Simulation summary

LiAl(SO4)2 (space group C2/m) | r2SCAN (remark: without LO-TO splitting) | highest zone-center phonon frequency 1327 cm⁻¹
SrNiGe3 (space group I4mm) | r2SCAN | phonon-limited resistivity at 300 K along the best direction in r2SCAN 17.77 μΩ cm
K2Si4O9 (space group P-3) | r2SCAN | net magnetic moment 0.00 μB per atom
cubic K2SiF6 | HSE06, on the structure from r2SCAN+rVV10, of the electrons alone, at long wavelengths | refractive index in HSE06 1.366 | birefringence in HSE06 0.000 [observed: refractive index = 1.34 (hieratite, at 589 nm)]
CrSBr (space group Pmmn) | r2SCAN+rVV10 | density-of-states mass of the electrons 3.46 mₑ | electron mass in the lightest direction 0.23 mₑ | electron mass in the heaviest direction 33.29 mₑ | electrons' distance to the next band at their edge 0.00 eV | density-of-states mass of the holes 0.87 mₑ | hole mass in the lightest direction 0.50 mₑ
Cr2Se2BrCl (space group Pmm2) | r2SCAN+rVV10 (remark: the magnetic order is undecided) | largest atomic moment 2.89 μB | magnetisation 0.52 T | lead of parallel spins over the best other order 0.0 meV per magnetic atom
Ni3GaAl3Si2 (space group I-4m2), wavelength: 633, thickness: 10 | PBE, from the optical spectrum | plasma energy of the free electrons 6.73 eV
BiCdO2Br (space group Cmcm) | r2SCAN+D4 | formation energy -1.26 eV per atom
AgC4N3 (space group P-1) | r2SCAN+D4 | energy above competing phases 519 meV/atom
LiAlO2 (space group I-42d) | r2SCAN | mean electron effective mass 0.48 electron masses
rock-salt YTe (space group Fm-3m) | r2SCAN+rVV10, harmonic | lowest optical phonon at Γ (negative if imaginary) by r2SCAN 174 cm⁻¹ | highest phonon at Γ without the LO shift by r2SCAN 174 cm⁻¹ | lowest phonon among the waves that double the cell (negative if imaginary) by r2SCAN 10 cm⁻¹ | most imaginary phonon (negative, or 0 if there is none) by r2SCAN 0 cm⁻¹ | top of the phonon spectrum by r2SCAN 176 cm⁻¹ | mean phonon frequency by r2SCAN 110 cm⁻¹
KHg2InO4 (space group C2/m) | r2SCAN | density 7.01 g/cm³ | energy above competing phases 21 meV/atom | cohesive energy 3.03 eV/atom